## SiO2 on Si0.5Ge0.5(001) pseudomorphic to Si, Si dangling bond (backed by two Si and one Ge, a model of the Pb1 centre) near the interface, 1.0 Å into the Si0.5Ge0.5 from interface 1, total charge 0, reaction: Si• + HCl → Si-Cl + H
r²SCAN+rVV10 + transition-state theory with a kT/h prefactor results
remark: one path at one site in one model; a route with other bond changes is lower; not checked against measurements
log10 of the zero-point-corrected forward rate per second (at 125 °C): -5.0
log10 of the zero-point-corrected forward rate per second (at 400 °C): 2.6
log10 of the zero-point-corrected reverse rate per second (at 125 °C): 9.1
log10 of the zero-point-corrected reverse rate per second (at 400 °C): 10.9

## near-interface Ge dangling bond (back bonds: 2 Ge, 1 O) in GeO2 on Ge(001), 0.9 Å into the Ge from interface 1, total charge 0, reaction: Ge• + NH3 → Ge-NH2 + H
LC-ωPBE + transition-state theory with a kT/h prefactor results
remark: one path at one site in one model; the dangling bond's spin starts on another atom; the bonds that change differ from those named; the released atom ends up bonded, not free; not checked against measurements
log10 of the zero-point-corrected forward rate per second (at 125 °C): -7.9
log10 of the zero-point-corrected forward rate per second (at 400 °C): 0.9
log10 of the zero-point-corrected reverse rate per second (at 125 °C): 5.8
log10 of the zero-point-corrected reverse rate per second (at 400 °C): 8.9

## vacancy on an O site near the interface of SiO2 with polar-face 4H-SiC (structure model 3), 5.6 Å into the amorphous SiO2 from interface 1, the Si face, (0001), of 4H-SiC against SiO2, total charge 0, reaction: Si-Si + H2 → Si-H + H-Si
r²SCAN + transition-state theory with a kT/h prefactor results
remark: one path at one site in one model; may include a change elsewhere in the stack; not checked against measurements
log10 of the zero-point-corrected forward rate per second (at 125 °C): -12.5
log10 of the zero-point-corrected forward rate per second (at 400 °C): -1.9
log10 of the zero-point-corrected reverse rate per second (at 125 °C): -28.2
log10 of the zero-point-corrected reverse rate per second (at 400 °C): -11.1